Relaxed structures from a DFT study of W on Al's site in Ga7AlAs8 (F-43m)

They can include metastable forms and reference structures, such as a clean host or a free molecule. Learned potentials proposed many of the starting structures, and made any amorphous part.

A periodic cell (Al3As32Ga28W, charge +3), relaxed in r2SCAN with forces of up to 0.10 eV/Å left:
64
Lattice="0 11.3396 0 -11.3396 0 0 0 0 11.3396" pbc="T T T"
As -7.092 1.418 1.411
As -1.412 1.416 1.411
As -9.917 4.245 1.413
As -4.254 4.25 1.392
As -7.086 7.084 1.392
As -1.419 7.1 1.418
As -9.92 9.925 1.41
As -4.236 9.916 1.417
Ga -8.51 0.009 2.815
Ga -2.82 0.003 2.819
Ga -11.329 2.827 2.815
Ga -5.608 2.79 2.787
Ga -2.773 5.598 2.773
Ga -8.543 5.728 2.788
Ga -11.332 8.516 2.819
Ga -5.739 8.564 2.772
As -9.919 1.418 4.243
As -7.068 4.267 4.239
As -1.419 9.916 4.235
As -4.252 1.396 4.252
As -1.392 4.249 4.252
As -4.337 6.997 4.335
As -9.939 7.083 4.252
As -7.087 9.945 4.251
Ga -2.787 2.791 5.607
Ga -8.543 8.546 5.606
Al -11.334 0.001 5.669
Ga -5.671 0.004 5.67
Ga -8.531 2.802 5.713
W -5.703 5.634 5.701
Ga -11.332 5.665 5.67
Ga -2.774 8.564 5.738
As -7.091 1.396 7.089
As -1.413 1.418 7.091
As -9.938 4.245 7.088
As -4.241 4.27 7.066
As -7.067 7.093 7.067
As -1.391 7.085 7.085
As -9.916 9.921 7.09
As -4.252 9.945 7.086
Ga -8.513 -0.001 8.513
Ga -2.816 0.009 8.511
Ga -11.337 2.824 8.512
Ga -5.713 2.802 8.529
Ga -8.533 5.619 8.531
Ga -2.787 5.73 8.543
Ga -11.327 8.52 8.51
Ga -5.606 8.546 8.542
As -9.927 1.41 9.925
As -4.244 1.419 9.919
As -7.088 4.246 9.936
As -1.415 4.246 9.917
As -9.917 7.092 9.917
As -4.253 7.082 9.939
As -7.09 9.921 9.915
As -1.41 9.926 9.92
Ga -11.338 -0.001 11.338
Al -5.67 0.001 11.334
Ga -8.513 2.824 11.335
Ga -2.816 2.828 11.329
Al -11.334 5.667 11.334
Ga -5.671 5.665 11.331
Ga -8.509 8.52 11.327
Ga -2.819 8.516 11.33

A periodic cell (Al3As32Ga28W, charge +1, atomic moments summing to 1.7 μB), relaxed in r2SCAN with forces of up to 0.11 eV/Å left:
64
Lattice="0 11.3396 0 -11.3396 0 0 0 0 11.3396" pbc="T T T"
Al -0.004 5.673 0.003
Ga -2.825 8.511 -0.001
Al -5.662 11.332 0.002
As -7.086 1.416 1.409
As -1.413 1.417 1.411
As -9.92 4.248 1.409
As -4.244 4.253 1.404
As -7.084 7.092 1.404
As -1.417 7.094 1.416
As -9.919 9.923 1.412
As -4.243 9.919 1.417
Ga -8.505 0.006 2.826
Ga -11.331 2.832 2.826
Ga -5.636 2.817 2.808
Ga -8.519 5.698 2.808
Ga -2.817 5.651 2.816
Ga -5.685 8.519 2.817
Ga 0 8.511 2.825
Ga -2.825 11.337 2.825
As -9.926 1.41 4.247
As -4.247 1.406 4.246
As -7.096 4.239 4.231
As -1.404 4.253 4.243
As -9.93 7.088 4.245
As -7.084 9.932 4.243
As -1.418 9.918 4.242
As -4.27 7.066 4.27
Ga -2.809 2.817 5.634
Ga -8.52 8.526 5.634
Ga -5.666 -0.001 5.665
Ga -8.525 2.81 5.684
W -5.692 5.644 5.689
Ga -11.336 5.67 5.666
Ga -2.817 8.519 5.686
Al -0.003 11.332 5.661
As -7.084 1.408 7.084
As -1.41 1.416 7.085
As -4.232 4.241 7.093
As -9.928 4.252 7.084
As -7.094 7.104 7.093
As -1.404 7.092 7.084
As -9.919 9.926 7.086
As -4.244 9.932 7.084
Ga -8.505 0.002 8.504
Ga -2.826 0.006 8.504
Ga -11.334 2.831 8.504
Ga -5.685 2.811 8.524
Ga -8.525 5.652 8.524
Ga -2.809 5.698 8.518
Ga -11.33 8.51 8.504
Ga -5.636 8.526 8.519
As -9.923 1.413 9.922
As -4.248 1.41 9.925
As -1.41 4.248 9.919
As -7.085 4.252 9.927
As -9.925 7.088 9.925
As -4.246 7.088 9.929
As -7.087 9.926 9.918
As -1.412 9.923 9.918
Ga -8.504 2.831 11.333
Ga -2.827 2.832 11.33
Ga -5.667 5.67 11.336
Ga -8.504 8.51 11.33
Ga -11.337 11.338 11.337

A periodic cell (Al3As32Ga28W, charge -1), relaxed in r2SCAN with forces of up to 0.16 eV/Å left:
64
Lattice="0 11.3396 0 -11.3396 0 0 0 0 11.3396" pbc="T T T"
As -7.076 1.399 1.397
As -1.414 1.413 1.411
As -9.922 4.246 1.397
As -4.242 4.241 1.411
As -7.084 7.082 1.41
As -1.4 7.086 1.399
As -9.917 9.915 1.411
As -4.242 9.924 1.403
Ga -11.33 2.833 2.826
Ga -5.676 2.823 2.831
Ga -8.502 5.649 2.832
Ga -2.819 5.67 2.819
Ga -11.334 8.497 2.829
Ga -5.657 8.503 2.822
Ga -8.496 11.338 2.826
Ga -2.828 11.332 2.828
As -9.92 1.409 4.242
As -4.244 1.404 4.241
As -1.412 4.241 4.241
As -9.923 7.08 4.242
As -4.246 7.075 4.247
As -7.083 9.918 4.239
As -1.403 9.922 4.242
As -7.063 4.262 4.27
Ga -8.502 2.826 5.657
Ga -2.832 2.822 5.674
Ga -11.338 5.663 5.66
W -5.664 5.665 5.662
Ga -8.501 8.493 5.67
Ga -2.822 8.504 5.658
Al -11.328 11.33 5.657
Ga -5.662 11.331 5.661
As -7.081 1.406 7.083
As -1.397 1.4 7.075
As -9.923 4.244 7.082
As -4.269 4.263 7.059
As -7.065 7.056 7.063
As -1.41 7.082 7.084
As -9.92 9.924 7.079
As -4.241 9.918 7.084
Ga -11.332 2.827 8.496
Ga -5.656 2.827 8.5
Ga -2.832 5.649 8.501
Ga -8.502 5.668 8.502
Ga -11.332 8.5 8.494
Ga -5.672 8.492 8.501
Ga -8.498 11.336 8.497
Ga -2.827 11.338 8.494
As -9.916 1.411 9.917
As -4.243 1.408 9.919
As -7.082 4.243 9.922
As -1.397 4.246 9.921
As -9.919 7.086 9.917
As -4.242 7.081 9.922
As -7.081 9.924 9.918
As -1.413 9.915 9.917
Ga -8.496 2.828 11.333
Ga -2.828 2.834 11.328
Al -11.33 5.667 11.329
Ga -5.661 5.663 11.337
Ga -8.495 8.499 11.331
Ga -2.831 8.497 11.334
Ga -11.335 11.335 11.334
Al -5.658 11.329 11.327

A periodic cell (Al3As32Ga28W, charge -1, atomic moments summing to 1.5 μB), relaxed in r2SCAN with forces of up to 0.11 eV/Å left:
64
Lattice="0 11.3396 0 -11.3396 0 0 0 0 11.3396" pbc="T T T"
Ga -8.499 2.835 0.003
As -7.083 1.408 1.414
As -1.417 1.419 1.414
As -9.925 4.252 1.415
As -4.251 4.25 1.419
As -7.082 7.09 1.416
As -1.403 7.09 1.403
As -9.918 9.918 1.414
As -4.244 9.933 1.402
Ga -5.675 2.833 2.846
Ga -0.002 2.831 2.838
Ga -8.503 5.672 2.839
Ga -2.804 5.661 2.815
Ga -11.337 8.504 2.831
Ga -5.672 8.535 2.818
Ga -8.506 11.334 2.836
Ga -2.83 11.338 2.829
As -9.94 1.395 4.238
As -4.246 1.406 4.248
As -9.926 7.088 4.249
As -4.186 7.148 4.186
As -1.401 9.935 4.241
As -1.422 4.239 4.259
As -7.094 4.255 4.298
As -7.1 9.915 4.259
W -5.613 5.707 5.583
Ga -8.523 2.813 5.658
Ga -2.856 2.835 5.702
Ga -11.337 5.663 5.667
Ga -8.498 8.478 5.705
Ga -2.812 8.53 5.665
Ga -5.673 11.338 5.667
Al 0.001 11.336 5.661
As -7.087 1.419 7.087
As -1.404 1.404 7.084
As -9.917 4.248 7.087
As -4.316 4.287 7.08
As -7.045 7.009 7.064
As -1.413 7.09 7.082
As -9.929 9.934 7.085
As -4.251 9.923 7.088
Ga -8.503 0.003 8.5
Ga -11.336 2.833 8.499
Ga -5.659 2.825 8.513
Ga -8.507 5.675 8.508
Ga -2.839 5.666 8.496
Ga -11.336 8.507 8.504
Ga -5.682 8.49 8.493
Ga -2.831 11.337 8.505
As -9.921 1.417 9.924
As -4.24 1.402 9.93
As -7.09 4.246 9.918
As -1.41 4.251 9.921
As -9.929 7.095 9.926
As -4.25 7.085 9.919
As -7.084 9.929 9.921
As -1.418 9.917 9.922
Al -5.66 -0.001 11.336
Ga -2.837 2.833 11.336
Al -11.334 5.676 11.334
Ga -5.67 5.665 11.334
Ga -8.503 8.503 11.334
Ga -2.835 8.5 11.338
Ga 0.001 11.337 11.338

A periodic cell (Al3As32Ga28W, charge -3), relaxed in r2SCAN with forces of up to 0.17 eV/Å left:
64
Lattice="0 11.3396 0 -11.3396 0 0 0 0 11.3396" pbc="T T T"
Ga -8.499 2.837 -0.001
Ga -2.834 2.828 0.007
Ga -8.508 8.501 0.006
Ga -2.84 8.496 0.01
As -7.08 1.403 1.4
As -1.419 1.409 1.42
As -4.266 4.229 1.419
As -9.933 4.255 1.4
As -7.107 7.072 1.42
As -1.402 7.074 1.401
As -9.925 9.915 1.421
As -4.26 9.934 1.401
Ga -0.009 2.83 2.835
Ga -2.817 5.63 2.813
Ga -5.703 8.518 2.814
Ga -0.011 8.496 2.839
Ga -8.506 11.328 2.835
Ga -2.839 11.325 2.839
Ga -5.722 2.84 2.884
Ga -8.496 5.615 2.883
As -4.127 7.207 4.122
As -9.923 1.414 4.221
As -4.245 1.406 4.246
As -9.928 7.092 4.246
As -1.423 4.23 4.265
As -7.106 9.912 4.264
As -1.4 9.935 4.26
As -7.017 4.32 4.372
W -5.538 5.795 5.532
Ga -8.494 2.842 5.637
Al -11.324 0.012 5.652
Ga -2.885 2.842 5.725
Ga -11.338 5.666 5.671
Ga -8.493 8.451 5.726
Ga -2.816 8.519 5.697
Ga -5.671 11.336 5.671
As -4.376 4.323 7.018
As -7.013 6.958 7.016
As -7.087 1.425 7.086
As -1.4 1.402 7.079
As -9.911 4.25 7.086
As -1.423 7.073 7.104
As -9.934 9.937 7.078
As -4.263 9.912 7.104
Ga -5.638 2.84 8.494
Ga -0.001 2.837 8.499
Ga -2.882 5.614 8.495
Ga -8.495 5.697 8.494
Ga -5.724 8.454 8.494
Ga -0.007 8.501 8.505
Ga -8.5 11.335 8.499
Ga -2.836 11.329 8.505
As -9.918 1.417 9.918
As -4.223 1.412 9.923
As -7.086 4.249 9.909
As -1.4 4.256 9.935
As -9.924 7.112 9.923
As -4.246 7.092 9.927
As -7.079 9.937 9.935
As -1.422 9.914 9.924
Al -5.652 0.012 11.325
Al -11.324 5.682 11.325
Ga -5.672 5.666 11.336
Ga -11.338 11.336 11.336

A periodic cell (Al3As32Ga28W, charge -2, atomic moments summing to 0.6 μB), relaxed in r2SCAN with forces of up to 0.12 eV/Å left:
64
Lattice="0 11.3396 0 -11.3396 0 0 0 0 11.3396" pbc="T T T"
Ga -8.499 2.837 -0.001
Ga -2.833 2.833 0.001
Ga -5.671 5.666 0.001
Ga -8.502 8.503 0.001
As -7.08 1.403 1.4
As -1.417 1.412 1.416
As -4.253 4.241 1.42
As -9.932 4.255 1.4
As -7.095 7.082 1.421
As -1.401 7.091 1.401
As -9.924 9.919 1.416
As -4.245 9.934 1.401
Ga -0.001 2.833 2.832
Ga -2.817 5.666 2.816
Ga -11.338 8.499 2.837
Ga -5.67 8.519 2.817
Ga -8.503 11.335 2.832
Ga -2.837 11.338 2.837
Ga -5.703 2.836 2.859
Ga -8.5 5.632 2.86
As -9.926 1.41 4.233
As -4.25 1.41 4.249
As -9.926 7.085 4.249
As -4.195 7.141 4.193
As -1.402 9.934 4.245
As -1.421 4.241 4.252
As -7.046 4.289 4.326
As -7.096 9.914 4.253
Ga -8.502 2.834 5.649
W -5.608 5.728 5.61
Al -11.331 0.004 5.654
Ga -2.859 2.835 5.702
Ga -0.002 5.665 5.669
Ga -8.502 8.475 5.702
Ga -2.818 8.518 5.669
Ga -5.67 11.334 5.668
As -4.326 4.288 7.046
As -7.048 7.009 7.046
As -7.086 1.42 7.086
As -1.401 1.404 7.08
As -9.916 4.249 7.086
As -1.422 7.082 7.094
As -9.931 9.935 7.081
As -4.254 9.915 7.094
Ga -5.651 2.834 8.502
Ga 0.001 2.837 8.498
Ga -2.86 5.632 8.499
Ga -8.503 5.686 8.502
Ga -5.702 8.474 8.5
Ga -0.002 8.503 8.501
Ga -8.499 11.338 8.498
Ga -2.832 11.334 8.502
As -9.915 1.421 9.915
As -4.233 1.41 9.925
As -7.088 4.248 9.915
As -1.402 4.255 9.931
As -9.926 7.104 9.925
As -4.249 7.085 9.926
As -7.08 9.934 9.93
As -1.416 9.918 9.923
Ga -11.334 0.002 11.333
Al -5.654 0.004 11.329
Al -11.331 5.681 11.329
Ga -2.837 8.499 11.338

A periodic cell (Al3As32Ga28W, atomic moments summing to 0.9 μB), relaxed in r2SCAN with forces of up to 0.13 eV/Å left:
64
Lattice="0 11.3396 0 -11.3396 0 0 0 0 11.3396" pbc="T T T"
As -7.086 1.414 1.41
As -1.416 1.419 1.411
As -9.923 4.251 1.411
As -4.241 4.257 1.41
As -7.086 7.087 1.414
As -1.412 7.09 1.408
As -9.916 9.921 1.411
As -4.246 9.923 1.413
Ga -8.502 0.002 2.832
Ga -11.334 2.833 2.83
Ga -5.642 2.818 2.817
Ga -8.513 5.677 2.829
Ga -2.817 5.667 2.828
Ga -5.678 8.517 2.824
Ga -0.003 8.511 2.824
Ga -2.829 11.338 2.827
As -9.93 1.407 4.246
As -7.083 4.231 4.246
As -1.409 4.245 4.248
As -9.932 7.095 4.244
As -1.411 9.927 4.243
As -4.243 1.408 4.25
As -4.262 7.077 4.26
As -7.092 9.923 4.25
Ga -8.522 2.817 5.668
Ga -2.825 2.827 5.673
W -5.694 5.657 5.663
Ga 0 5.671 5.663
Ga -8.51 8.504 5.672
Ga -2.819 8.511 5.666
Ga -5.667 11.336 5.663
Al 0 11.333 5.662
As -7.088 1.409 7.081
As -1.4 1.409 7.084
As -9.93 4.25 7.084
As -4.259 4.267 7.077
As -7.066 7.085 7.097
As -1.406 7.092 7.087
As -9.926 9.931 7.083
As -4.239 9.929 7.08
Ga -8.505 0.002 8.5
Ga -2.826 0.006 8.5
Ga -11.333 2.83 8.503
Ga -5.68 2.826 8.508
Ga -8.516 5.663 8.511
Ga -2.82 5.674 8.507
Ga -11.332 8.51 8.502
Ga -5.643 8.521 8.514
As -9.921 1.413 9.924
As -4.251 1.417 9.916
As -1.404 4.25 9.921
As -7.087 4.253 9.925
As -9.925 7.088 9.921
As -4.245 7.084 9.923
As -7.087 9.928 9.918
As -1.416 9.921 9.919
Ga -8.504 2.836 11.336
Ga -2.831 2.837 11.329
Al -11.337 5.672 11.338
Ga -5.666 5.671 11.338
Ga -8.499 8.503 11.331
Ga -2.831 8.506 11.338
Al -5.662 11.338 11.336
Ga 0.001 11.337 11.338

A periodic cell (Al3As32Ga28W, atomic moments summing to 2.4 μB), relaxed in r2SCAN with forces of up to 0.11 eV/Å left:
64
Lattice="0 11.3396 0 -11.3396 0 0 0 0 11.3396" pbc="T T T"
Ga -8.504 2.832 0
Al -5.662 11.335 -0.001
As -7.086 1.413 1.414
As -1.414 1.419 1.414
As -9.923 4.25 1.414
As -4.248 4.252 1.411
As -7.084 7.088 1.412
As -1.401 7.095 1.401
As -9.917 9.923 1.415
As -4.241 9.934 1.402
Ga -8.507 0.002 2.834
Ga -2.827 -0.001 2.827
Ga -11.335 2.829 2.834
Ga -5.66 2.833 2.831
Ga -8.503 5.675 2.832
Ga -2.803 5.666 2.801
Ga -11.337 8.51 2.826
Ga -5.67 8.532 2.802
As -9.936 1.401 4.246
As -4.248 1.409 4.248
As -1.413 4.253 4.247
As -9.927 7.088 4.247
As -4.192 7.143 4.189
As -7.083 9.923 4.247
As -1.403 9.933 4.241
As -7.096 4.239 4.288
W -5.627 5.708 5.627
Ga -5.67 0.001 5.669
Ga -8.525 2.809 5.674
Ga -2.832 2.834 5.66
Ga -11.335 5.666 5.669
Ga -8.502 8.503 5.659
Ga -2.805 8.531 5.669
Al 0 11.335 5.662
As -7.09 1.411 7.089
As -1.414 1.414 7.085
As -9.924 4.246 7.089
As -4.29 4.239 7.096
As -7.096 7.046 7.096
As -1.413 7.088 7.083
As -9.922 9.92 7.086
As -4.248 9.923 7.083
Ga -2.834 0.002 8.506
Ga -5.675 2.809 8.525
Ga 0 2.832 8.503
Ga -8.526 5.66 8.525
Ga -2.832 5.675 8.502
Ga -11.335 8.502 8.507
Ga -5.66 8.503 8.502
Ga -8.504 11.336 8.504
As -9.923 1.413 9.923
As -4.247 1.401 9.935
As -7.089 4.246 9.923
As -1.415 4.249 9.921
As -9.935 7.089 9.934
As -4.247 7.088 9.927
As -7.086 9.92 9.921
As -1.415 9.922 9.916
Ga -2.834 2.828 11.335
Ga -5.67 5.666 11.334
Al 0 5.673 11.338
Ga -8.508 8.502 11.334
Ga -2.827 8.51 11.337
Ga 0.001 11.337 11.338

A periodic cell (Al3As32Ga28W, charge +2, atomic moments summing to 0.9 μB), relaxed in r2SCAN with forces of up to 0.10 eV/Å left:
64
Lattice="0 11.3396 0 -11.3396 0 0 0 0 11.3396" pbc="T T T"
As -7.083 1.419 1.4
As -1.405 1.416 1.408
As -9.915 4.25 1.399
As -4.239 4.256 1.389
As -7.077 7.094 1.393
As -1.414 7.098 1.413
As -9.917 9.929 1.408
As -4.233 9.92 1.413
Ga -8.5 0.01 2.815
Ga -2.823 0.008 2.821
Ga -11.322 2.832 2.813
Ga -5.614 2.808 2.784
Ga -2.791 5.631 2.798
Ga -8.521 5.71 2.785
Ga -11.327 8.512 2.819
Ga -5.697 8.541 2.799
As -9.911 1.423 4.236
As -4.25 1.407 4.245
As -7.062 4.271 4.202
As -1.386 4.254 4.239
As -9.924 7.081 4.241
As -7.077 9.944 4.238
As -1.414 9.919 4.226
As -4.298 7.014 4.264
Ga -2.791 2.81 5.606
Ga -8.52 8.536 5.606
Al -11.328 0.003 5.661
Ga -5.667 0.007 5.665
Ga -8.513 2.821 5.691
W -5.688 5.646 5.688
Ga -11.327 5.669 5.664
Ga -2.789 8.543 5.7
As -7.085 1.407 7.083
As -1.411 1.421 7.082
As -9.926 4.25 7.083
As -4.237 4.262 7.081
As -7.079 7.079 7.088
As -1.393 7.091 7.074
As -9.909 9.918 7.081
As -4.242 9.939 7.073
Ga -8.503 -0.001 8.504
Ga -2.819 0.008 8.5
Ga -11.333 2.831 8.503
Ga -5.689 2.807 8.521
Ga -8.531 5.645 8.528
Ga -2.792 5.709 8.518
Ga -11.327 8.517 8.502
Ga -5.615 8.535 8.519
As -9.918 1.415 9.914
As -4.24 1.415 9.919
As -7.08 4.253 9.921
As -1.407 4.251 9.916
As -9.922 7.093 9.922
As -4.242 7.084 9.923
As -7.083 9.921 9.912
As -1.407 9.928 9.914
Ga -11.331 0.003 11.33
Ga -8.502 2.832 11.325
Ga -2.813 2.829 11.325
Al -11.338 5.676 11.337
Ga -5.663 5.672 11.328
Ga -8.505 8.519 11.326
Ga -2.816 8.516 11.333
Al -5.659 11.336 11.333

A periodic cell (Al7As64Ga56W, charge +2, atomic moments summing to 1.1 μB), relaxed in r2SCAN:
128
Lattice="-11.3396 0 11.3396 0 11.3396 11.3396 -11.3396 11.3396 0" pbc="T T T"
Ga -2.834 2.835 0
Ga -5.668 5.666 0.005
As -1.414 1.419 1.415
As -4.25 4.257 1.418
As -7.084 7.09 1.419
As -9.919 9.926 1.414
Ga -2.835 0 2.836
Ga -11.331 8.502 2.835
Ga -8.499 11.333 2.834
As -4.249 1.425 4.25
As -1.418 4.257 4.249
As -9.914 7.09 4.248
As -4.248 7.09 4.249
As -12.746 9.932 4.248
As -7.083 9.92 4.248
As -9.919 12.759 4.244
As -7.08 4.26 4.252
Ga -5.667 0.009 5.667
Ga -11.325 5.666 5.665
Al -5.667 5.674 5.665
Ga -0.006 5.667 5.667
Ga -14.147 8.527 5.693
Ga -8.501 8.503 5.671
Al -11.335 11.345 5.675
Ga -5.666 11.328 5.666
Ga -14.172 14.174 5.673
Ga -8.52 14.154 5.694
As -7.084 1.426 7.085
As -9.914 4.255 7.084
As -4.252 4.261 7.079
As -12.741 7.09 7.087
As -7.084 7.091 7.084
As -1.418 7.09 7.085
As -15.588 9.938 7.086
As -9.921 9.927 7.081
As -4.249 9.921 7.083
As -7.085 12.745 7.086
As -12.755 12.761 7.085
As -9.93 15.594 7.086
Ga -8.498 -0.001 8.497
Ga -11.334 2.834 8.499
Ga -14.152 5.685 8.521
Ga -8.5 5.673 8.501
Ga -16.982 8.526 8.525
Ga -11.328 8.509 8.507
Ga -5.671 8.503 8.502
Ga -14.164 11.344 8.508
Ga -8.507 11.329 8.507
Ga -2.833 11.333 8.5
Ga -16.998 14.174 8.499
Ga -11.342 14.167 8.508
Ga -5.691 14.154 8.52
Ga -14.17 16.998 8.502
Ga -8.524 16.987 8.524
As -9.918 1.419 9.918
As -12.75 4.25 9.922
As -7.083 4.256 9.914
As -15.587 7.089 9.929
As -9.918 7.09 9.919
As -4.248 7.091 9.914
As -18.426 9.931 9.925
As -12.752 9.925 9.921
As -7.081 9.927 9.921
As -1.414 9.925 9.919
As -15.586 12.76 9.918
As -9.918 12.759 9.918
As -4.243 12.759 9.919
As -12.75 15.595 9.921
As -7.085 15.593 9.928
As -9.924 18.435 9.925
Ga -11.336 -0.002 11.336
Ga -8.499 2.835 11.333
Al -11.337 5.676 11.335
Ga -5.665 5.667 11.326
Ga -19.838 8.502 11.34
Ga -14.166 8.507 11.343
Ga -8.506 8.509 11.329
Ga -2.834 8.502 11.333
Al -16.998 11.344 11.336
Ga -11.335 11.341 11.334
Al -5.675 11.345 11.335
Ga -14.163 14.167 11.328
Ga -8.507 14.168 11.343
Al -11.337 17.005 11.336
As -9.923 4.251 12.748
As -7.085 7.091 12.743
As -15.59 9.927 12.749
As -4.247 9.933 12.746
As -15.587 15.593 12.741
As -9.922 15.596 12.749
As -12.748 18.434 12.749
As -12.753 7.091 12.753
As -9.921 9.927 12.751
As -18.429 12.758 12.752
As -12.752 12.757 12.752
As -7.085 12.761 12.754
Ga -8.522 5.686 14.149
Ga -5.689 8.527 14.148
Ga -14.15 16.985 14.15
Ga -11.339 2.836 14.173
Ga -14.171 5.673 14.171
Ga -16.999 8.502 14.169
Ga -11.342 8.508 14.165
Ga -14.164 11.328 14.164
Ga -8.507 11.343 14.164
Ga -16.98 14.153 14.151
Ga -11.328 14.166 14.163
Ga -5.673 14.173 14.173
Ga -8.502 16.998 14.17
As -9.93 7.09 15.585
As -12.751 9.926 15.59
As -7.085 9.938 15.586
As -15.587 12.744 15.585
As -9.918 12.76 15.587
As -18.417 15.598 15.594
As -12.74 15.592 15.586
As -15.583 18.431 15.584
Ga -14.17 8.502 17.001
Ga -8.526 8.527 16.981
Al -11.338 11.344 16.997
Ga -14.152 14.153 16.978
Ga -8.499 14.173 16.999
W -17.011 17.028 17.006
As -9.926 9.932 18.424
As -12.753 12.759 18.428
As -15.596 15.6 18.412
As -18.431 18.435 18.429
Ga -11.339 8.502 19.838

A periodic cell (Al7As64Ga56W, charge +1, atomic moments summing to 1.7 μB), relaxed in r2SCAN:
128
Lattice="-11.3396 0 11.3396 0 11.3396 11.3396 -11.3396 11.3396 0" pbc="T T T"
Ga 0.001 -0.002 -0.001
Ga -2.838 2.837 0.005
Ga -5.67 5.668 0.01
Ga -8.502 8.499 0.006
As -1.415 1.417 1.415
As -4.253 4.252 1.424
As -7.086 7.085 1.423
As -9.921 9.923 1.417
Ga -2.837 0.007 2.837
Ga -0.005 2.837 2.838
Ga -11.332 8.5 2.838
Ga -8.501 11.334 2.839
As -12.753 9.925 4.242
As -9.928 12.751 4.247
As -4.254 1.422 4.254
As -7.086 4.254 4.254
As -1.424 4.252 4.253
As -9.916 7.085 4.254
As -4.255 7.084 4.255
As -7.086 9.915 4.253
Ga -5.67 0.009 5.67
Ga -11.329 5.668 5.669
Al -5.67 5.669 5.67
Ga -0.01 5.668 5.67
Ga -14.152 8.526 5.693
Ga -8.504 8.503 5.676
Al -11.341 11.337 5.675
Ga -5.67 11.328 5.669
Ga -14.175 14.174 5.676
Ga -8.526 14.152 5.693
As -7.087 1.422 7.087
As -9.916 4.252 7.087
As -4.254 4.254 7.085
As -12.745 7.087 7.086
As -7.085 7.084 7.084
As -1.423 7.085 7.085
As -15.591 9.932 7.089
As -9.924 9.924 7.087
As -4.253 9.915 7.086
As -7.088 12.746 7.087
As -12.754 12.754 7.086
As -9.931 15.591 7.089
Ga -8.502 0.005 8.502
Ga -11.335 2.837 8.501
Ga -14.151 5.695 8.528
Ga -8.504 5.675 8.504
Ga -16.988 8.526 8.527
Ga -11.333 8.51 8.51
Ga -5.676 8.503 8.504
Ga -0.006 8.5 8.501
Ga -14.168 11.345 8.51
Ga -8.51 11.332 8.51
Ga -2.839 11.334 8.5
Ga -17.002 14.174 8.503
Ga -11.346 14.168 8.511
Ga -5.694 14.152 8.526
Ga -14.175 17.002 8.504
Ga -8.526 16.989 8.525
As -9.924 1.417 9.923
As -12.752 4.245 9.927
As -7.087 4.251 9.916
As -15.594 7.087 9.933
As -9.924 7.088 9.923
As -4.254 7.084 9.916
As -18.435 9.927 9.928
As -12.756 9.922 9.924
As -7.087 9.924 9.923
As -1.417 9.923 9.92
As -15.591 12.755 9.924
As -9.923 12.756 9.923
As -4.247 12.751 9.927
As -12.755 15.592 9.924
As -7.089 15.592 9.93
As -9.928 18.432 9.928
Ga -8.501 2.837 11.335
Al -11.339 5.678 11.339
Ga -5.67 5.667 11.329
Ga -14.17 8.509 11.345
Ga -8.509 8.51 11.333
Ga -2.838 8.5 11.331
Al -17.002 11.339 11.339
Ga -11.339 11.339 11.339
Al -5.676 11.337 11.34
Ga -14.167 14.168 11.333
Ga -8.51 14.169 11.346
Al -11.341 17.003 11.341
As -7.087 7.086 12.745
As -15.59 15.59 12.747
As -9.928 4.245 12.752
As -12.755 7.087 12.754
As -15.591 9.924 12.755
As -9.924 9.922 12.756
As -4.242 9.925 12.752
As -18.432 12.752 12.752
As -12.756 12.754 12.756
As -7.086 12.755 12.753
As -9.924 15.592 12.754
As -12.754 18.435 12.754
Ga -14.175 5.676 14.175
Ga -8.529 5.694 14.151
Ga -17.002 8.503 14.174
Ga -11.346 8.509 14.169
Ga -5.693 8.527 14.151
Ga -14.169 11.332 14.168
Ga -8.51 11.346 14.168
Ga -16.986 14.152 14.154
Ga -11.333 14.168 14.167
Ga -5.677 14.174 14.175
Ga -14.154 16.987 14.154
Ga -8.504 17.002 14.174
As -9.933 7.087 15.593
As -12.755 9.924 15.591
As -7.089 9.932 15.591
As -15.592 12.745 15.592
As -9.924 12.755 15.591
As -18.43 15.592 15.589
As -12.747 15.59 15.59
As -15.593 18.429 15.592
Ga -14.175 8.503 17.002
Ga -8.528 8.526 16.988
Al -11.34 11.339 17.001
Ga -14.154 14.152 16.985
Ga -8.503 14.174 17.002
W -17.007 17.002 17.009
As -9.928 9.927 18.435
As -12.753 12.752 18.431
As -15.589 15.591 18.43
As -18.424 18.425 18.423
